Computed values

Q: What does r2SCAN+U give for monoclinic LaBi3Mn4O12 (space group Pm, No. 6)?
A: The magnetisation μ0M is 0.76 T.

Task: estimate the r2SCAN+rVV10 result for InBr2 (space group Pnna).
Answer: mean atomic volume 35 Å^3/atom

Task: estimate the r²SCAN result for PrScGe (space group I4/mmm).
Answer: rigidity modulus 47.1 GPa, modulus of elasticity 115 GPa, Poisson's ratio σ 0.22, crystallographic density Dx 5.66 g/cc, inverse volume compressibility 69.4 GPa and universal anisotropic index 0.23

Task: estimate the r²SCAN result for Zr3Ir2Sn3 (space group P-62m).
Answer: D(EF) 0.58 per eV per atom

Q: What does r²SCAN give for triclinic Ag2PbCuF8 (space group P-1, No. 2)?
A: The formation energy per atom is -1.7 eV atom⁻¹.

Q: What does r2SCAN+U+rVV10 shifted to the HSE06 gap give for monoclinic FePdCl5 (space group C2/c, No. 15)?
A: The calculated energy difference ΔE (absorption onset minus band gap) is 0.19 eV, the threshold energy for direct absorption of 10 per micrometer is 2.84 eV, the direct contribution to the absorption coefficient at 589 nm is 0.0087 per μm and the photovoltaic efficiency limit of a 0.5 μm film from direct optical transitions is 16.3 %.

Q: What does r2SCAN+U+rVV10 give for TlCoMnCl6 (space group P1)?
A: The ⟨V_Bader⟩(Tl) is 31.4 Å3, the ⟨V_Bader⟩(Co) is 10.6 Å3, the ⟨V_Bader⟩(Mn) is 9.7 Å3 and the ⟨V_Bader⟩(Cl) is 29.5 Å3.

Q: What does r²SCAN give for orthorhombic Pr2WN4 (space group Fddd, No. 70)?
A: The distance between the nearest tungsten and nitrogen atoms is 1.87 Å and the distance between the nearest praseodymium and nitrogen atoms is 2.47 Å.

Task: estimate the r²SCAN result for cubic ZrPdAuIn (space group F-43m, No. 216).
Answer: rigidity modulus 27.9 GPa, modulus of elasticity 78.6 GPa, Poisson's ratio σ 0.41, crystallographic density Dx 11.4 g/cc, inverse volume compressibility 146 GPa and universal anisotropic index 9.2

Q: What does r2SCAN+rVV10 give for hexagonal tricesium monoxide (space group P6_3/mcm, No. 193)?
A: The unsigned quadrupole coupling constant (QCC) of O is 0.952 MHz and the highest-frequency O NQR line is 0.286 MHz.

Task: estimate the r²SCAN result for K4AgCd3F12 (space group Im-3m).
Answer: formation energy per atom -2.5 eV atom⁻¹

Q: What does r2SCAN+rVV10 give for monoclinic C9H12N2O4 (space group P2_1, No. 4)?
A: The ⟨V_Bader⟩(C) is 9.6 Å3, the ⟨V_Bader⟩(H) is 4.7 Å3, the ⟨V_Bader⟩(O) is 16.6 Å3 and the ⟨V_Bader⟩(N) is 10.3 Å3.